Relaxed structures from a DFT study of GaAlAs2 (P-4m2) with Te on 3.12% of the As sites (6.8×10²⁰ cm⁻³); ordered alloy, periodic array of neutral dopants, at the undoped r2SCAN lattice

They can include metastable forms, forms that only their symmetry keeps from distorting, and reference structures, such as a clean host or a free molecule. Many lattices were held, and may come from another functional.

A doped cell (16 Al, 31 As, 16 Ga and 1 Te atoms), relaxed in r2SCAN on the undoped crystal's lattice:
64
Lattice="8.0284 8.0284 0 -8.0284 8.0284 0 0 8.0284 11.3381" pbc="T T T"
Te 0.001 2.005 1.412
As -4.015 6.023 1.422
As 4.015 6.025 1.424
As 0.001 6.062 1.443
As -3.983 10.039 1.408
As 0 10.034 1.427
As 3.983 10.037 1.409
As 0 14.01 1.436
Al -2.018 6.028 2.834
Al 2.019 6.029 2.836
Al -1.993 10.036 2.837
Al 1.993 10.036 2.837
Al -2.016 14.047 2.834
Al 2.016 14.046 2.833
Al -5.854 10.038 2.954
Al 5.855 10.039 2.954
As -2.007 8.029 4.24
As 2.006 8.03 4.243
As -2.004 12.043 4.239
As 2.005 12.043 4.239
As -6.013 12.07 4.27
As 6.011 12.069 4.27
As -2.013 16.036 4.269
As 2.014 16.035 4.268
Ga -3.998 8.027 5.678
Ga -0.002 8.024 5.662
Ga 3.998 8.028 5.679
Ga -3.995 12.051 5.678
Ga 0.001 12.052 5.66
Ga 3.995 12.051 5.68
Ga 0 16.07 5.687
Ga -0.001 20.067 5.683
As 0 6.022 7.092
As -4.011 10.038 7.091
As 0 10.038 7.076
As 4.011 10.039 7.093
As -4.014 14.054 7.091
As 0.001 14.053 7.091
As 4.014 14.054 7.092
As 0.001 18.07 7.107
Al -1.998 10.04 8.483
Al 1.998 10.038 8.483
Al -6.016 14.033 8.487
Al 6.016 14.033 8.487
Al -2.012 14.07 8.486
Al 2.012 14.071 8.487
Al -2.014 18.066 8.505
Al 2.016 18.066 8.504
As -2.036 12.056 9.882
As 2.036 12.055 9.881
As -5.991 16.049 9.88
As 5.991 16.05 9.88
As -2.006 16.06 9.911
As 2.004 16.061 9.911
As -2.006 20.07 9.911
As 2.006 20.07 9.912
Ga 0.001 12.241 11.202
Ga 0 23.885 11.194
Ga -4.022 12.053 11.336
Ga 4.023 12.057 11.336
Ga -4.006 16.05 11.337
Ga -0.001 16.079 11.332
Ga 4.005 16.05 11.335
Ga 0 20.046 11.332
